Computed values

CsCaSbBr6 in P312, (11-20) surface, 3.7 Å film
functional: optB88-vdW
valence band maximum below the vacuum level: 6.5 eV

Cl2CuLi4N in Immm
functional: DFT-PBEsol
remark: doubtful
m_e*: 0.46 m0

AuInScZn in F-43m, (110) surface, 4.7 Å thick film
functional: DFT-r2SCAN
remark: doubtful
DOS within ~0.2 eV of E_F: 0.621 states/eV per atom

Hf2S4Se2Zr in Cm, nanosheet, number of layers: 2
functional: HISS+SOC
remark: doubtful
electron affinity (EA): 4.9 eV

HfV3Al2C2 in P3m1, neutral C vacancy (next to 3 Hf and 3 V), 32-atom cell
functional: DFT-r2SCAN
DOS within ~0.4 eV of E_F: 0.583 states/eV per atom

Ag3AuIn in R3m, (11-20) surface, 8.9 Å thick film
functional: DFT-HSE06
computed electronic band gap: 0.0 eV

AgAlCdTe3 in Cm, (010) surface, 6.6 Å thick film
functional: DFT-HSE06
computed smallest direct gap: 1.962 eV

Ag2CaF8Ge in Cmmm, (010) surface, 11.4 Å thick film
functional: MS-B86bl
remark: doubtful: it includes the strain energy of another functional's geometry
surface energy σ: 0.0 J m⁻²

MgGeNb2O8 in Cm
functional: DFT-HSE06
lattice parameter a: 12.46 angstrom
lattice constant b: 3.806 angstrom
lattice parameter c: 6.569 angstrom

HfMnSb2 in P-3m1
functional: DFT-HSE06
computed electronic band gap: 0.0 eV

Ba2Zn3In2 in C2/m
functional: optB88-vdW
DOS within ~0.4 eV of E_F: 0.673 states/eV per atom

Ca2GaPd2 in C2/c
functional: MACE-MPA-0 (machine-learned potential)
volume per atom: 22 Å³ per atom

KLaO6Ti2 in Amm2
functional: DD-PBE0
computed largest gap near E_F: 3.433 eV
computed occupied-unoccupied gap: 3.433 eV

Ag2AuPt in C2/m
functional: vdW-DF3-opt2
DOS within ~0.2 eV of E_F: 0.385 states/eV per atom
mean Fermi speed: 7.949 10⁵ m/s

MgGa2Se2Te2 in C2
functional: DFT-HSE06
compression modulus: 33 GPa

CaCu4Zn2 in I4/mmm, (101) surface, 11.7 Å thick film
functional: DFT-HSE06
computed electronic band gap: 0.0 eV

CuNiSi2Zr in I-4m2, (100) surface, 5.6 Å thick film
functional: DFT-PBEsol
work function Φ: 4.6 eV

GaRh7 in Fm-3m, cadmium replacing gallium, substituted fraction x = 1/4
functional: HSE12s
DOS within ~0.4 eV of E_F: 0.666 states/eV per atom

HfPtS3Se in Pm, sheet, 2 layers
functional: rVV10
remark: doubtful
valence band maximum below the vacuum level: 6.3 eV

NiAu2In in P4/mmm, neutral In-on-Ni antisite, 32-atom cell, from the pure elements
functional: SevenNet-l3i5 (machine-learned potential)
formation energy E_f: 0.5 eV

NiRh3 in Pm-3m
functional: DFT-PBEsol
remark: doubtful
mean Fermi speed: 3.411 10⁵ m/s

O15PSn4Sr8 in Cmm2
functional: PBEsol+SOC
maximum local spin moment: 0.301 Bohr magnetons
max. abs. orbital moment on a single atom: 0.001 Bohr magnetons

AtBaNaO6Sr in F-43m
functional: DFT-PBEsol
m_e*: 0.42 m0

Ru2SiW, thin film exposing the (110) face, thickness ≈ 8 Å, indices referred to the ordered cell, Ni substituted for the outermost Ru
functional: optPBE-vdW
remark: doubtful
DOS within ~0.2 eV of E_F: 0.604 states/eV per atom

GeLaNi in P4/nmm
functional: BLYP
DOS within ~0.2 eV of E_F: 0.800 states/eV per atom

InPd2Pu2 in P4/mbm, (100) surface, 11.1 Å thick film
functional: DFT (LDA)
remark: not the ground state
magnetization M: 2.2 μB/atom

Ba4Cu3O6Se in Im-3m, neutral selenium on the copper site, 28-atom host supercell, chemical potentials taken from the elemental phases
functional: AM05
remark: doubtful: it includes the strain energy of another functional's geometry
formation energy E_f: 0.4 eV

FHfS2Tl in P2_1/m, (100) surface, 15.0 Å thick film
functional: DFT-HSE06
computed electronic band gap: 2.3 eV

TaMoS4 in R3m, Sb substituting for Ta, 1 in 4
functional: HSE06+D3(BJ)
remark: doubtful
DOS within ~0.4 eV of E_F: 0.163 states/eV per atom

HfPd2Sr in P4/mmm
functional: DFT-PBEsol
minimum optical phonon frequency ω_min at the Γ point (imaginary modes negative): 65.63 1/cm

Bi2O5Sr2 in Pnma
functional: r2SCAN+D3(BJ)-ATM
E_form: -2.2 eV atom⁻¹

Mo3S4Se4Ta in P1, tellurium replacing selenium (site 3 of 4), substituted fraction x = 1/8
functional: r2SCAN+D3(BJ)
substitution energy E_sub: 0.7 eV